First-principles data

hybrid DFT (HSE06) gives the complex formed by a Ga vacancy and Al incorporated on the Ga sublattice in wurtzite gallium mononitride in P6₃mc (charge 0, spin 3/2, about Cs symmetry, nucleus: Ga with 4 N at 1.93 to 1.95 Å, 1.93 Å from the atom with the most spin, mean of 2 alike) (remark: the isotropic part lacks core polarization) a smallest-magnitude principal value of the ⁶⁹Ga hyperfine tensor of -27.9 MHz, an intermediate-magnitude principal value of the ⁶⁹Ga hyperfine tensor of -30.7 MHz and a gallium-69 hyperfine parameter along the principal axis of strongest coupling of -31.1 MHz. PBE0-D3(BJ)//ωB97X-D3(BJ) predicts that the reactant complex of the gas-phase abstraction Mo(N(CH3)2)4 + OH → Mo(CH3NCH2)(N(CH3)2)3 + H2O (doublet) (remark: not checked against measurements) has a relative enthalpy at 298 K (vs. separated reactants) of -277.1 kJ/mol.